Computed values

## Cr4Mo2V3 (P-3m1), at 10 GPa
PBEsol results
density of states within about 0.2 eV of the Fermi level: 0.546 states/eV per atom

## Ag4Zn2SnSiO8 (P1)
GW (G₀W₀@r2SCAN) results
calculated smallest direct gap: 1.525 eV